an intermetallic CoCu2(001) slab (No. 10) (12.3 Å thick film) was studied in SevenNet-0 (machine-learned potential), where its surface energy equals 1.52 J/m2.
Within PBEsol, a SrHfB2C2(11-20) slab (No. 164) (4.4 Å thick film) is found to have a surface energy of 1.44 J/m2.
The (0001) surface of Cu3Si (P63/mmc) (10.2 Å film) was studied in LDA (remark: doubtful: it includes the strain energy of another functional's geometry), where its surface energy equals 1.50 J/m2.
Within PET-OMat-S (machine-learned potential), the (010) face of Co6Ga5Ge (cobalt gallium germanide) (No. 65) (12.1 Å thick film) is found to have a surface energy of 1.14 J/m2.
Within MACE-MPA-0 (machine-learned potential), the (11-20) face of Pb3CdTe4 (lead cadmium telluride) (No. 166) (6.7 Å thick film) is found to have a surface energy of 0.29 J/m2.
Within HSEsol, the (100) face of SrPd2Si2 (strontium palladium silicide) (No. 139) (8.5 Å thick film) (remark: doubtful: it includes the strain energy of another functional's geometry) is found to have a surface energy of 1.16 J/m2.
Within r2SCAN, the (100) surface of BaFeCoP2 (I-4m2) (7.4 Å film) (remark: doubtful) is found to have a surface energy of 1.23 J/m2.
an intermetallic RuCuAl3(110) slab (No. 107) (6.6 Å thick film) was studied in r2SCAN, where its surface energy equals 1.39 J/m2.
Within LDA, the (110) surface of CaScHf2N4 (Imma) (9.1 Å film) (remark: doubtful: it includes the strain energy of another functional's geometry) is found to have a surface energy of 1.60 J/m2.
a delta-Cr(001) slab (8.4 Å thick film) was studied in PBEsol, where its surface energy equals 3.83 J/m2. Experimentally, Cr (bcc, Im-3m) has a mean surface energy of 2.2 J/m².
an intermetallic Pd3NiCu2(110) slab (No. 123) (8.3 Å thick film) was studied in PBEsol, where its surface energy equals 1.83 J/m2.
Within PBEsol+SOC, the (100) face of CaCoMnGe2 (calcium cobalt manganese germanide) (No. 119) (3.9 Å thick film) is found to have a surface energy of 1.44 J/m2.
Within HISS, a B5P2AsSb2(010) slab (No. 44) (3.4 Å thick film) (remark: doubtful: it includes the strain energy of another functional's geometry) is found to have a surface energy of 0.89 J/m2.
Within PET-OMat-S+D3(BJ) (machine-learned potential), a Cs2TiClBr5(100) slab (No. 107) (7.5 Å thick film) is found to have a surface energy of 0.17 J/m2.
Within PBEsol, the (11-20) surface of NaGdSe2 (R-3m) (6.2 Å film) is found to have a surface energy of 0.84 J/m2.
an intermetallic Pt4AuCu(110) slab (No. 123) (5.9 Å thick film) was studied in r2SCAN, where its surface energy equals 1.88 J/m2.
Within r2SCAN, the (0001) face of Fr2ThI6 (francium thorium iodide) (No. 164) (13.7 Å thick film) is found to have a surface energy of 0.04 J/m2.
Within HISS, the (101) surface of Ti5AlSb2 (I4/mcm) (9.2 Å film) (remark: doubtful: it includes the strain energy of another functional's geometry) is found to have a surface energy of 1.72 J/m2.
an intermetallic MnNi3Ga2(10-10) slab (No. 164) (7.0 Å thick film) was studied in r2SCAN, where its surface energy equals 1.80 J/m2.
The (100) face of HfPd2Si2 (hafnium palladium silicide) (No. 139) (7.8 Å thick film) was studied in sX-LDA (remark: doubtful: it includes the strain energy of another functional's geometry), where its surface energy equals 1.93 J/m2.
an intermetallic Mg2Pd(101) slab (No. 140) (6.3 Å thick film) was studied in HSE06 (remark: doubtful: it includes the strain energy of another functional's geometry), where its surface energy equals 1.03 J/m2.
Within PBEsol, the (010) face of MnAlSi (manganese aluminum silicide) (No. 62) (9.1 Å thick film) is found to have a surface energy of 2.67 J/m2.
an Al2B2P3Sb(11-20) slab (No. 160) (3.7 Å thick film) was studied in r2SCAN, where its surface energy equals 0.65 J/m2.
Within SCAN+rVV10, an intermetallic HfZr2Rh3(001) slab (No. 71) (14.9 Å thick film) (remark: doubtful: it includes the strain energy of another functional's geometry) is found to have a surface energy of 1.85 J/m2.